DFT results

Compound, Symmetry, Case, Method, Remark, Result
aqueous oxidation of the Ge-H bond of GeH(GeH3)2-H (a cluster model of germanium) by peracetic acid with HF, -, "one-step oxidation mechanism, with 3 additional explicit waters, etchant as a preformed complex at 1 M", LC-ωPBE-D3(BJ)/SMD//B3LYP-D4, this method missed its lab check, ΔGRC relative to isolated reactants (T = 25 °C) 15.6 kJ/mol; transition-state free energy relative to infinitely separated reactants at 25 °C (Ge–O and H–O bonds form as Ge–H and O–O bonds break) 139.0 kJ/mol; Gibbs free energy of the product complex relative to the separated reactants at 25 °C -348.6 kJ/mol
normal spinel magnesium aluminate, -, "Mo replacing Mg (MoMg), atoms exchanged with reservoirs of the pure elements", r2SCAN with HSE06 band edges, not checked against measurements, defect formation energy with EF halfway between the VBM and CBM 5.37 eV; thermodynamically stable charge state at EF = E_VBM + Eg/2 2 e
Cu adatom on suspended graphene with a 5-7 tilt grain boundary (misorientation angle 21.8°), -, "adsorbed state, 96-atom supercell of the sheet", r2SCAN+rVV10, -, work function of the face carrying the atom 4.26 eV
monoclinic ZrO2, P21/c, "N on O's site next to interstitial H, charge -1, spin 1/2, on the O site with 3 Zr at a mean 2.09 Å, about C1 symmetry, nucleus: Zr with 7 O at 2.03 to 2.30 Å, 3.97 Å from the atom with the most spin", PBEsol on HSE06 geometries, this charge is never the stable one, spin-up minus spin-down electron count in the atom's Voronoi cell 0.034 electrons
gas-phase dissociation As(vinyl)2⁺ → As(vinyl) + C2H3⁺, -, -, ωB97M-V//ωB97X-D3(BJ), not checked against measurements, fragmentation energy at 0 K 4.19 eV
4H-SiC, P63mc, "vacancy of C next to a vacancy of C, on the quasi-cubic site of C and the quasi-cubic site of C, net spin 1 μB at charge +1 and 0 μB at charge 0", HISS, this method missed its lab check, (0/+) charge transition level above the VBM 2.02 eV; (0/+) charge transition level below the CBM 1.66 eV
the reaction H2O* → OH* + H* on Si-terminated tetragonal MoSi2(112) precovered with 12.1 O per nm², -, 1.24 nm² cell, rev-vdW-DF2, "this method missed its lab check on clean surfaces' barriers; the surface itself rearranges; the layer rearranges into a higher form than its reference, and a lower one may exist; the layer has a lower arrangement that the search missed; may include a further rebuilding of the surface", activation barrier for the back reaction starting from separately adsorbed products 1.55 eV
wurtzite-structure Al0.67Sc0.33N with 8.33% of its cation sites occupied by La, -, "film orientation (0001), +2% biaxial strain, single quasi-random Al28Sc16La4N48 supercell, lowest unconstrained path located for switching 48 formula units", r2SCAN+rVV10, not checked against measurements, polarization reversal barrier 47.2 meV per formula unit